{"formula": "BaZnAsP", "sg": "Imm2", "xc": "r2SCAN+rVV10", "density [g/cm^3]": 5.41, "energy relative to the most stable decomposition products [meV atom⁻¹]": 30, "atomization energy per atom [eV atom⁻¹]": 3.51}
{"formula": "HfTiZnB2", "sg": "Amm2", "xc": "r2SCAN", "density [g/cm^3]": 8.59, "energy relative to the most stable decomposition products [meV atom⁻¹]": 21, "atomization energy per atom [eV atom⁻¹]": 5.73, "DOS(EF) [per eV per atom]": 0.23}
{"formula": "Lu2ThS", "sg": "R-3m", "xc": "r2SCAN", "density [g/cm^3]": 9.92, "atomization energy per atom [eV atom⁻¹]": 5.40, "DOS(EF) [per eV per atom]": 0.825}
{"formula": "BeP2O6", "sg": "I4_1/a", "xc": "r2SCAN+rVV10", "density [g/cm^3]": 2.20, "energy relative to the most stable decomposition products [meV atom⁻¹]": 44, "atomization energy per atom [eV atom⁻¹]": 5.61}
{"formula": "Na2SbBr4", "sg": "I4/mmm", "xc": "PBE", "density [g/cm^3]": 3.67, "energy relative to the most stable decomposition products [meV atom⁻¹]": 102, "atomization energy per atom [eV atom⁻¹]": 2.53, "DOS(EF) [per eV per atom]": 0.16}
{"formula": "Zn3PI3", "sg": "P31", "xc": "r2SCAN+rVV10", "density [g/cm^3]": 4.92, "energy relative to the most stable decomposition products [meV atom⁻¹]": 8, "atomization energy per atom [eV atom⁻¹]": 2.38, "experiment": "Zn3PI3 (disordered defect zincblende, F-43m): density = 4.87 g/cm³"}
{"formula": "alpha-BiI", "sg": "C2/m", "xc": "r2SCAN+D4", "density [g/cm^3]": 6.75, "energy relative to the most stable decomposition products [meV atom⁻¹]": 11}
{"formula": "Tl2WO3(TeO3)", "sg": "R3m", "xc": "r2SCAN+rVV10", "density [g/cm^3]": 8.66, "energy relative to the most stable decomposition products [meV atom⁻¹]": 76, "atomization energy per atom [eV atom⁻¹]": 4.79}
{"formula": "ScZrRhZn", "sg": "F-43m", "xc": "PBEsol", "density [g/cm^3]": 7.29, "DOS(EF) [per eV per atom]": 0.76}
{"formula": "ordered Mg0.5Zn0.5S", "sg": "I-42d", "xc": "r2SCAN", "density [g/cm^3]": 3.03, "energy relative to the most stable decomposition products [meV atom⁻¹]": 26, "atomization energy per atom [eV atom⁻¹]": 3.58}
{"formula": "NbP4", "sg": "C2/c", "xc": "r2SCAN", "density [g/cm^3]": 4.13, "atomization energy per atom [eV atom⁻¹]": 4.42, "DOS(EF) [per eV per atom]": 0.38}
{"formula": "ScPd", "sg": "Pm-3m", "xc": "r2SCAN", "density [g/cm^3]": 7.03, "energy relative to the most stable decomposition products [meV atom⁻¹]": -66, "atomization energy per atom [eV atom⁻¹]": 4.97, "DOS(EF) [per eV per atom]": 0.60}